First-principles data

MnGeSe4 (P2/m) was studied in r2SCAN+rVV10, where its rms displacement at 298 K (Mn, a) equals 0.079 Å, its rms displacement at 298 K (Mn, b) equals 0.084 Å, its rms displacement at 298 K (Mn, c) equals 0.119 Å, its rms displacement at 298 K (Ge, a) equals 0.090 Å, its rms displacement at 298 K (Ge, b) equals 0.089 Å and its rms displacement at 298 K (Ge, c) equals 0.133 Å.
Within r2SCAN, bismuth tantalate (BiTaO4) (Pnna) is found to have a rms displacement at 298 K (Bi, a) of 0.082 Å, a rms displacement at 298 K (Bi, b) of 0.090 Å, a rms displacement at 298 K (Bi, c) of 0.075 Å, a rms displacement at 298 K (Ta, a) of 0.059 Å, a rms displacement at 298 K (Ta, b) of 0.064 Å and a rms displacement at 298 K (Ta, c) of 0.064 Å.
Ba2MgBiSb (Cmc21) was studied in r2SCAN+rVV10, where its rms displacement at 298 K (Bi, a) equals 0.101 Å, its rms displacement at 298 K (Bi, b) equals 0.112 Å, its rms displacement at 298 K (Bi, c) equals 0.150 Å, its rms displacement at 298 K (Sb, a) equals 0.099 Å, its rms displacement at 298 K (Sb, b) equals 0.115 Å and its rms displacement at 298 K (Sb, c) equals 0.106 Å.
CaZnO2 (Pnma) was studied in r2SCAN, where its rms displacement at 298 K (Ca, a) equals 0.080 Å, its rms displacement at 298 K (Ca, b) equals 0.071 Å, its rms displacement at 298 K (Ca, c) equals 0.076 Å, its rms displacement at 298 K (Zn, a) equals 0.097 Å, its rms displacement at 298 K (Zn, b) equals 0.077 Å and its rms displacement at 298 K (Zn, c) equals 0.082 Å.
magnesium titanate (MgTiO3) (P-1) was studied in r2SCAN, where its rms displacement at 298 K (O, a) equals 0.085 Å, its rms displacement at 298 K (O, b) equals 0.091 Å and its rms displacement at 298 K (O, c) equals 0.100 Å.
copper chromium diselenide (CuCrSe2) (R3m) was studied in r2SCAN, where its rms displacement at 298 K (Cu, c) equals 0.088 Å, its rms displacement at 298 K (Cu, perpendicular to c) equals 0.142 Å, its rms displacement at 298 K (Cr, c) equals 0.080 Å, its rms displacement at 298 K (Cr, perpendicular to c) equals 0.083 Å, its rms displacement at 298 K (Se, c) equals 0.085 Å and its rms displacement at 298 K (Se, perpendicular to c) equals 0.085 Å.
Within r2SCAN, H-lanthanum borate is found to have a rms displacement at 298 K (O, a) of 0.095 Å, a rms displacement at 298 K (O, b) of 0.097 Å and a rms displacement at 298 K (O, c) of 0.122 Å.
AgBi2S3Cl (P21/m) was studied in r2SCAN, where its rms displacement at 298 K (S, a) equals 0.124 Å, its rms displacement at 298 K (S, b) equals 0.109 Å, its rms displacement at 298 K (S, c) equals 0.116 Å, its rms displacement at 298 K (Cl, a) equals 0.145 Å, its rms displacement at 298 K (Cl, b) equals 0.129 Å and its rms displacement at 298 K (Cl, c) equals 0.134 Å.